First-principles data

Compound, Space group, Theory, Result
NaTe, P6_3/mmc, HSE06, calculated band gap 0.00 eV
Hf2BN, R-3m, "PET-OMAD, Reuss's bound at 300 K (on a structure that the potential relaxed and DFT didn't)", Reuss bulk modulus at 300 K by a learned potential 200 GPa
Pb2SnF6, P2/c, r2SCAN, calculated band gap 3.96 eV
SrPd2Ga, R-3m, PBEsol, volume 21.4 Å³/atom